Simulation summary

low quartz (SiO2), Ga_{Si} center, charge 0, spin 1/2, about C1 symmetry, nucleus: O with 1 Si at 1.69 Å and 1 Ga at 2.00 Å, with the most spin by DD-PBE0 on HSE06 geometries (remark: HSE06, which gave the structure, may spread the hole too far) → isotropic ¹⁷O hyperfine coupling a -64.0 MHz, axial ¹⁷O hyperfine coupling b (A∥ = a + 2b) -137 MHz, quadrupole coupling eQVzz/h of ¹⁷O -15.0 MHz, net spin on the atom (in its Voronoi cell) 0.926 electrons